Calculated properties

Calculations on ScAuGa in Imm2 with TM yield a density of states within about 0.2 eV of the Fermi level of 0.407 states/eV per atom.
Calculations on Pd2Pb in P63/mmc (+2% (0001) biaxial strain) with MS-B86bl (remark: doubtful: the average over energy may be far from the value at the Fermi level itself, and can even change the other way) yield a density of states within about 0.2 eV of the Fermi level of 0.497 states/eV per atom.
Calculations on La2Ag4Al3Si in P-4m2 with rVV10 (remark: doubtful) yield a density of states within about 0.2 eV of the Fermi level of 0.627 states/eV per atom.
Calculations on ZnGa3 in P4/mmm (uniaxial strain ε = +0.5% along [110]) with rMGGAC (remark: doubtful: the run may have ended in a false, metastable or unconverged electronic or spin state) yield a density of states within about 0.2 eV of the Fermi level of 0.355 states/eV per atom and a mean Fermi velocity of 13.27 10⁵ m/s.
Calculations on SrPd2SnP in I4mm (+1.2% (001) biaxial strain) with MS2 yield a density of states within about 0.2 eV of the Fermi level of 0.417 states/eV per atom.
Calculations on SnZn3Se3Te in R3m with DFT (PBEsol) yield a density of states within about 0.2 eV of the Fermi level of 0.180 states/eV per atom.
With OFR2, we obtain for NbV2Ge6 in C222 a density of states within about 0.2 eV of the Fermi level of 0.538 states/eV per atom.
With MS2, we obtain for dimanganese boride in I4/mcm a density of states within about 0.2 eV of the Fermi level of 0.765 states/eV per atom.
Calculations on TiCoGe in P-62m with MS2 yield a density of states within about 0.2 eV of the Fermi level of 0.533 states/eV per atom, a spin polarisation near the Fermi level of -5.75 % and a largest spin moment on one atom of 0.918 μB.
Calculations on V5AlC2 in Immm with DFT (r2SCAN) yield a density of states within about 0.2 eV of the Fermi level of 0.484 states/eV per atom.
Calculations on ThCr2Si2-type BaPd2As2 (under 1.5 GPa) with DFT (PBEsol) yield a density of states within about 0.2 eV of the Fermi level of 0.430 states/eV per atom.
Calculations on Mg2NiCd in Fm-3m with DFT (PBEsol) yield a density of states within about 0.2 eV of the Fermi level of 0.395 states/eV per atom, a mean Fermi velocity of 8.507 10⁵ m/s, a shear modulus (Hill average) of 26.97 GPa, a Young's modulus (Hill average) of 72.01 GPa, an elastic constant C11 of 84.48 GPa and an elastic constant C12 of 67.06 GPa.
With r²SCAN+rVV10, we obtain for VCrB2 in Amm2 a density of states within about 0.2 eV of the Fermi level of 0.523 states/eV per atom and a mean Fermi velocity of 3.617 10⁵ m/s.
Calculations on FePd3Ag in Cmcm with MGGAC yield a density of states within about 0.2 eV of the Fermi level of 0.482 states/eV per atom, a spin polarisation near the Fermi level of -53.20 % and a largest spin moment on one atom of 3.507 μB.
Calculations on TiAgGa in P63/mmc with MS-B86bl yield a density of states within about 0.2 eV of the Fermi level of 0.848 states/eV per atom.
With DFT (PBEsol), we obtain for IrCuZnGa in I-4m2 a density of states within about 0.2 eV of the Fermi level of 0.310 states/eV per atom and a mean Fermi velocity of 7.163 10⁵ m/s.
With r²SCAN-L, we obtain for ThSi2-type yttrium disilicide (+1.2% (001) biaxial strain) a density of states within about 0.2 eV of the Fermi level of 0.442 states/eV per atom, an energy relative to the unstrained cell of 1.354 meV/atom and a mean in-plane stress, positive in tension of 0.869 GPa.
Calculations on Nb6WSi in Pm-3 (using the V6WSi cell parameters) with BEEF-vdW yield a density of states within about 0.2 eV of the Fermi level of 0.551 states/eV per atom.
Calculations on RuNi3Cu4 in Cmm2 (shear strain of +1.12% between the [010] and [100] directions) with DFT (r2SCAN) yield a density of states within about 0.2 eV of the Fermi level of 0.923 states/eV per atom, a spin polarisation near the Fermi level of -49.06 % and a largest spin moment on one atom of 1.046 μB.
Calculations on Co4CuAl5 in R-3m with v2-sregTM yield a density of states within about 0.2 eV of the Fermi level of 0.585 states/eV per atom.
Calculations on LaGe4C4 in P-6m2 with SCAN yield a density of states within about 0.2 eV of the Fermi level of 0.366 states/eV per atom.
With DFT (PBEsol), we obtain for TiRh7 in Fm-3m (-1% (110) biaxial strain) (remark: doubtful: the k-mesh, or the interpolation on it, may be too coarse) a density of states within about 0.2 eV of the Fermi level of 0.837 states/eV per atom.
With DFT (PBEsol), we obtain for Ba3BiO in Pm-3m (+2% biaxial strain in the (111) plane) a density of states within about 0.2 eV of the Fermi level of 0.531 states/eV per atom, an energy relative to the unstrained cell of 5.422 meV/atom and a mean in-plane stress, positive in tension of 1.444 GPa.
With DFT (r2SCAN), we obtain for Co2Pt2PdNi in P4mm a density of states within about 0.2 eV of the Fermi level of 0.906 states/eV per atom, a spin polarisation near the Fermi level of -68.62 % and a largest spin moment on one atom of 2.211 μB.